{"compound": "amorphous InGaZnO4 quenched at 270 K/ps", "system": "O atom (neighbours Zn at 1.97 Å (which has 4 O), Zn at 1.97 Å (4 O), Zn at 2.05 Å (4 O), In at 2.20 Å (6 O)), defect-free, quenched sample 4, 1 eV broadening, energy scale calibrated to ZnO's measured peak", "method": "r2SCAN with half a core hole", "remark": "such values missed their lab check; a learned potential made the glass", "O K-edge absorption onset at a cross section of 0.25 Mb [eV]": 531.95, "centroid energy of the O K-edge absorption spectrum between 528 and 548 eV [eV]": 538.74, "energy position of peak 1 of 3 in the O K-edge X-ray absorption near-edge structure [eV]": 535.1, "O K-edge photoabsorption peak location (no. 2 of 3) [eV]": 543.6, "position of the 3rd of 3 oxygen K-edge X-ray absorption peaks [eV]": 546.2}